Simulation summary

Crystal & System & Theory & Remark & Result \\
\hline
α-quartz SiO2(10-10) with 7.6 vicinal silanols per nm² & recoil ejection of Si(OH) from the surface, single trajectory, 26.13 eV kick to the whole Si(OH) group along the outward normal (3 Si-O surface bonds, Si 1.35 Å below the topmost atom), 1.31 nm² cell at 0 K, fragment taken as the kicked atoms with the ligands they carried, less any lost on the way & r²SCAN molecular dynamics & - & kinetic energy of the departing fragment along the surface normal at t = 5.13 fs 23.28 eV; kinetic energy of the departing fragment along the surface normal at t = 10.42 fs 18.24 eV; kinetic energy of the departing fragment along the surface normal at t = 17.06 fs 13.02 eV; kinetic energy of the departing fragment along the surface normal at t = 23.34 fs 9.95 eV; kinetic energy of the departing fragment along the surface normal at t = 32.02 fs 6.70 eV; kinetic energy of the departing fragment along the surface normal at t = 42.38 fs 3.76 eV \\
fluorinated (001) surface of monoclinic HfO2 with 7.6 bridging F per nm² & recoil ejection of Hf from the surface, kick 25° from the outward normal at a random open azimuth to the Hf atom, which has 4 Hf-O and 2 Hf-F bonds to the surface and lies 1.13 Å below the highest atom, 1.06 nm² cell at 0 K, one trajectory after a recoil of 30.67 eV, the departing fragment being the kicked atoms with any ligands that hung on them, less any that have broken away & r²SCAN molecular dynamics & may be off, as the trajectory didn't conserve energy well & kinetic energy of the departing fragment along the surface normal at t = 10.81 fs 23.27 eV; kinetic energy of the departing fragment along the surface normal at t = 20.74 fs 21.15 eV; kinetic energy of the departing fragment along the surface normal at t = 31.24 fs 18.31 eV; kinetic energy of the departing fragment along the surface normal at t = 42.74 fs 14.49 eV; kinetic energy of the departing fragment along the surface normal at t = 57.71 fs 10.55 eV; kinetic energy of the departing fragment along the surface normal at t = 72.68 fs 6.80 eV \\
initially bare Cu(111), then modified (added H: 1.5 per nm²) & recoil ejection of Cu from the surface, kick along the outward normal to the Cu atom, which has 9 Cu-Cu and 1 Cu-H bonds to the surface and lies 0.96 Å below the highest atom, 0.66 nm² cell at 0 K, one trajectory after a recoil of 4.851 eV, the departing fragment being the kicked atoms with any ligands that hung on them, less any that have broken away & r²SCAN molecular dynamics & - & kinetic energy of the departing fragment along the surface normal at t = 13.99 fs 4.52 eV; kinetic energy of the departing fragment along the surface normal at t = 27.19 fs 3.99 eV; kinetic energy of the departing fragment along the surface normal at t = 42.59 fs 3.21 eV; kinetic energy of the departing fragment along the surface normal at t = 60.19 fs 2.31 eV; kinetic energy of the departing fragment along the surface normal at t = 82.19 fs 1.40 eV; kinetic energy of the departing fragment along the surface normal at t = 108.59 fs 0.80 eV \\
GaN(0001) with an Cl to top-Ga ratio of 3:4 & recoil ejection of Ga from the surface, kick along the outward normal to the Ga atom, which has 3 Ga-N and 2 Ga-Cl bonds to the surface and lies 2.12 Å below the highest atom, 1.05 nm² cell at 0 K, one trajectory after a recoil of 7.093 eV, the departing fragment being the kicked atoms with any ligands that hung on them, less any that have broken away & r²SCAN molecular dynamics & may be off, as the trajectory didn't conserve energy well & kinetic energy of the departing fragment along the surface normal at t = 219.34 fs 0.37 eV; kinetic energy of the departing fragment along the surface normal at t = 373.72 fs 0.15 eV; kinetic energy of the departing fragment along the surface normal at t = 424.24 fs 0.32 eV; kinetic energy of the departing fragment along the surface normal at t = 488.8 fs 0.27 eV \\
aluminum (111) (clean starting surface, added bromine coverage 4.8 nm⁻²) & recoil ejection of AlBr2 from the surface, kick along the outward normal to the group AlBr2 as a whole, which has 1 Al-Al and 1 Al-Br bonds to the surface and whose Al lies 0.98 Å below the highest atom, 0.83 nm² cell at 0 K, one trajectory after a recoil of 4.764 eV, the departing fragment being the kicked atoms with any ligands that hung on them, less any that have broken away & r²SCAN molecular dynamics & - & kinetic energy of the departing fragment along the surface normal at t = 268.88 fs 0.12 eV; kinetic energy of the departing fragment along the surface normal at t = 413.02 fs 0.06 eV \\
rearranged amorphous Al2O3 with OH, then modified by adding 3.6 HF per nm² & recoil ejection of AlF from the surface, Al at z_top − 3.63 Å (z_top = highest atom), AlF kicked as one unit along the outward normal with its shared ligands, bonded to the surface via 5 Al-O and 1 F-Al, A = 1.11 nm², T = 0 K, 24.94 eV recoil, single trajectory, fragment = kicked atoms + ligands that went with them − any that came off & r²SCAN molecular dynamics & a learned potential made the glass & kinetic energy of the departing fragment along the surface normal at t = 52.89 fs 2.57 eV; kinetic energy of the departing fragment along the surface normal at t = 68.97 fs 1.80 eV; kinetic energy of the departing fragment along the surface normal at t = 90.73 fs 0.75 eV; kinetic energy of the departing fragment along the surface normal at t = 127.37 fs 0.42 eV \\
initially bare Si(100), with buckled dimers (p(2×2)), then modified (added Br: 8.5 per nm²) & recoil ejection of Br from the surface, kick along the outward normal to the Br atom, which has 1 Br-Si bond to the surface and is outermost, 1.18 nm² cell at 0 K, one trajectory after a recoil of 3.668 eV, the departing fragment being the kicked atoms with any ligands that hung on them, less any that have broken away & r²SCAN molecular dynamics & - & kinetic energy of the departing fragment along the surface normal at t = 17.47 fs 3.11 eV; kinetic energy of the departing fragment along the surface normal at t = 38.66 fs 2.04 eV; kinetic energy of the departing fragment along the surface normal at t = 66.48 fs 0.89 eV; kinetic energy of the departing fragment along the surface normal at t = 126.1 fs 0.03 eV; kinetic energy of the departing fragment along the surface normal at t = 233.42 fs 0.45 eV; kinetic energy of the departing fragment along the surface normal at t = 281.12 fs 0.27 eV \\